Computed values

| Compound | Case | Theory | Remark | Result |
|---|---|---|---|---|
| substitutional N on an O site near the amorphous HfO2/amorphous InGaZn4O7 interface | 0.8 Å into the amorphous InGaZn4O7 from interface 2, at a site bonded to 1 Hf + 1 In + 2 Zn | TASK | one site in one model; a metastable level in HSE06; includes a wider rearrangement of the stack; not converged with the cell's size; the same calculation in HSE06 missed its lab check | Fermi level above the amorphous InGaZn4O7 VBM at which charge states +3 and +2 have equal formation energy 1.12 eV |
| substitutional Sn on an Zn site near the amorphous Al2O3/amorphous InGaZn4O7 interface | 1.4 Å into the amorphous InGaZn4O7 from interface 2, at a site bonded to 4 O | TASK | one site in one model; a metastable level in HSE06; the glass itself may hold the carrier; includes a wider rearrangement of the stack; not converged with the cell's size; the same calculation in HSE06 missed its lab check | Fermi level above the amorphous InGaZn4O7 VBM at which charge states +2 and +1 have equal formation energy 2.03 eV |